Calculations on V2CSb in P63/mmc with PET-OMat-S (machine-learned potential) yield a lowest optical phonon at the zone centre (negative if imaginary) of 74.67 cm⁻¹.
With PBEsol, we obtain for YPdSi in P63/mmc a lowest optical phonon at the zone centre (negative if imaginary) of 56.56 cm⁻¹.
Calculations on CuCdAlS3 in Cm with SevenNet-l3i5 (machine-learned potential) yield a lowest optical phonon at the zone centre (negative if imaginary) of 60.02 cm⁻¹.
With r2SCAN+rVV10, we obtain for CO2 in P42/mnm (at 2 GPa) a lowest optical phonon at the zone centre (negative if imaginary) of 133.3 cm⁻¹.
With PBEsol, we obtain for MnNi3Se2S2 in Cmm2 a lowest optical phonon at the zone centre (negative if imaginary) of 99.31 cm⁻¹.
Calculations on Zr2NiGeSi in C2/m with SevenNet-l3i5 (machine-learned potential) yield a lowest optical phonon at the zone centre (negative if imaginary) of 90.06 cm⁻¹.
Calculations on nickeline (nickel arsenide) in P63/mmc ((10-10)-plane biaxial strain: +3%) with LDA yield a lowest optical phonon at the zone centre (negative if imaginary) of 112.6 cm⁻¹.
Calculations on ordered MnSe0.75S0.25 in P-43m with r²SCAN (remark: not the ground state) yield a lowest optical phonon at the zone centre (negative if imaginary) of 62.67 cm⁻¹.
Calculations on Ca2TiBiSe6 in R-3 with PET-OMat-S (machine-learned potential) yield a lowest optical phonon at the zone centre (negative if imaginary) of -40.73 cm⁻¹.
Calculations on Pd5Co2Sn in I4/mmm with MACE-MPA-0 (machine-learned potential) yield a lowest optical phonon at the zone centre (negative if imaginary) of 80.56 cm⁻¹.
With PBEsol, we obtain for Pt2Al3 in P-3m1 (uniaxial strain ε = +2.4% along [0001]) a lowest optical phonon at the zone centre (negative if imaginary) of 107.9 cm⁻¹.
With MACE-MPA-0 (machine-learned potential), we obtain for TiNi2Si6 in Immm a lowest optical phonon at the zone centre (negative if imaginary) of 98.42 cm⁻¹.